Simulation summary

According to rev-vdW-DF2, the band of the C-H stretch of CH3 bonded to N (the higher in wavenumber of 2 such; 2 modes per cell) at the reacting site before the step NMe2* → MeN=CH2* + H* (earlier: NMe2 is adsorbed alone) on clean Mo(110) (simulation cell of 1.1 nm²) (remark: such values missed their lab check in r2SCAN+rVV10) has a harmonic wavenumber (intensity-weighted mean) of 2897 cm-1.
According to GGA-PBEsol, the band of the bend of OH bonded to two Zn (the lower in wavenumber of 2 such; one mode per cell) at the reacting site before the step O-AlCl2* + H2O → O-AlCl(OH)* + HCl (earlier: AlCl3 monomer binds at O-H and loses Cl as HCl) on InGaZnO4 (amorphous, surface OH: 6.9 nm⁻²) (simulation cell of 1.2 nm²) (remark: such values missed their lab check in r2SCAN+rVV10; one small patch, and a learned potential made the glass) has a harmonic wavenumber of 743 cm-1.
According to rev-vdW-DF2, the band of the bend of CH bonded to two C and Ru (mixed with the C-C stretch of CH bonded to two C and Ru; the 5th highest in wavenumber of 7 such; one mode per cell) at the reacting site after the step RuCp2 → Ru(C5H5)* + C5H5* on clean Ru(0001) (simulation cell of 1.0 nm²) (remark: such values missed their lab check in r2SCAN+rVV10; the product may have lower forms) has a harmonic wavenumber of 935 cm-1.
According to GGA-PBEsol, the band of the antisymmetric Si-O stretch of O bonded to two Si (one mode per cell) at the reacting site before the step O-SiMe3* + AlMe3 → O-AlMe2* + SiMe4 (earlier: SiMe3(NMe2) binds at O-H and loses NMe2 as HNMe2) on α-cristobalite SiO2(101) with 4.9 single silanols per nm² (1.6 nm² cell) (remark: such values missed their lab check in r2SCAN+rVV10) has a harmonic wavenumber of 1056 cm-1.
According to r2SCAN+rVV10, the band of the symmetric C-H stretch of CH3 bonded to C (2 modes per cell) at the reacting site before the step N-Hf(NH2)(NEtMe)2* + NH3 → N-Hf(NH2)2(NEtMe)* + HNEtMe (earlier: Hf(NEtMe)4 binds at N-H and loses NEtMe as HNEtMe, then NH3 replaces the grafted group's NEtMe with NH2, releasing HNEtMe) on β-Si3N4(0001) with 6.0 NH2/nm² and 6.0 NH/nm² (simulation cell of 1.5 nm²) (remark: such values missed their lab check in r2SCAN+rVV10) has a harmonic wavenumber (intensity-weighted mean) of 3002 cm-1, an anharmonic wavenumber (Morse estimate) of 2873 cm-1 and a harmonic wavenumber with D in place of H of 2157 cm-1.
According to HSE06 at r2SCAN's lattice, the (O_i–Mg_Si) defect complex in 4H-silicon carbide (4H polytype, charge +1, Cs symmetry, local vibrational mode: the only one, mainly a stretch of C-O) has a harmonic wavenumber of 1361 cm-1.
At the rev-vdW-DF2 level, the band of the up-and-down vibration of H bonded to three Rh (one mode per cell) at the reacting site before the step NMe2* + H* → HNMe2 (earlier: HNMe2 dissociates at a bond to H) on clean Rh(111) (simulation cell of 1.0 nm²) (remark: such values missed their lab check in r2SCAN+rVV10) shows a harmonic wavenumber of 1114 cm-1.
At the r2SCAN+rVV10 level, the band of the bend of OH bonded to two Hf (the 3rd highest in wavenumber of 3 such; 4 modes per cell) on hydroxylated (001) face of monoclinic-phase HfO2 with bridge-bonded OH at an areal density of 7.6 nm⁻² (simulation cell of 1.1 nm²) (remark: such values missed their lab check in r2SCAN+rVV10; less sure, as it couples to atoms that were held) shows a harmonic wavenumber (intensity-weighted mean) of 629 cm-1.
According to r²SCAN, the (Li_i–N_O) defect complex in zincite (zinc oxide) (charge 0, Cs symmetry, local vibrational mode: the 4th highest of 6) (remark: its lab check passed, but had no case like this; may lie within the host's longitudinal optical band) has a harmonic wavenumber of 595 cm-1, a harmonic wavenumber (¹⁵N in place of ¹⁴N at the defect's N) of 593 cm-1 and a harmonic wavenumber (⁶Li in place of ⁷Li at the defect's Li) of 614 cm-1.
At the GGA-PBEsol level, the band of the rock of CH3 bonded to Si (the 2nd highest in wavenumber of 3 such; 2 modes per cell) at the reacting site before the step O-SiMe3* + TiCl4 → O-TiCl3* + SiMe3Cl (earlier: SiMe3(NMe2) binds at O-H and loses NMe2 as HNMe2) on hydroxylated α-Al2O3(0001), with 15.3 bridging OH per nm² (1.4 nm² cell) (remark: such values missed their lab check in r2SCAN+rVV10) shows a harmonic wavenumber (intensity-weighted mean) of 728 cm-1.
According to r²SCAN, Al on Ga's site next to interstitial N in wurtzite GaN in P63mc (charge 0, C1 symmetry, local vibrational mode: the highest of 6, mainly a stretch of N-N) has a harmonic wavenumber of 1242 cm-1, a harmonic wavenumber (¹⁵N in place of ¹⁴N at the defect's N) of 1219 cm-1 and a harmonic wavenumber (¹⁵N in place of ¹⁴N at an N 1.37 Å from the defect's N) of 1224 cm-1.
At the rev-vdW-DF2 level, the band of the rock of CH3 bonded to Si and W (the lower in wavenumber of 2 such; 3 modes per cell) at the reacting site after the step SiMe3(NMe2) → SiMe3* + NMe2* on bare W(110) (1.1 nm² cell) (remark: such values missed their lab check in r2SCAN+rVV10; the product may have lower forms) shows a harmonic wavenumber (intensity-weighted mean) of 733 cm-1.
At the rev-vdW-DF2 level, the band of the Si-O stretch of OH bonded to Si (mixed with the motion of the slab's own bonds; bend of OH bonded to Si; one mode per cell) at the reacting site after the step H2O(g) → OH* + H* (at the two atoms of one dimer (bare Si and bare Ge)) on clean Si(001)-2×1 (2.4 nm² cell) (remark: the product may have lower forms) shows a harmonic wavenumber of 857 cm-1.
At the r²SCAN level, the (Ta_W–N_S) defect complex in 2H-tungsten disulfide in P63/mmc, No. 194 (2H polytype, at the measured lattice, charge 0, Cs symmetry, local vibrational mode: the highest of 4) shows a harmonic wavenumber of 633 cm-1 and a harmonic wavenumber (¹⁵N in place of ¹⁴N at the defect's N) of 613 cm-1.
According to RPBE at r2SCAN's lattice, the (V_O–N_O) defect complex in alpha-tin monoxide in P4/nmm, No. 129 (charge +1, C1 symmetry, local vibrational mode: the only one) (remark: its lab check passed, but had no case like this) has a harmonic wavenumber of 581 cm-1.
At the r²SCAN level, N on O's site next to P on Si's site in ZrSiO4 in I41/amd (charge 0, Cs symmetry, local vibrational mode: the highest of 2, mainly a stretch of P-N) (remark: its lab check passed, but had no case like this) shows a harmonic wavenumber of 1182 cm-1 and a harmonic wavenumber (¹⁵N in place of ¹⁴N at the defect's N) of 1157 cm-1.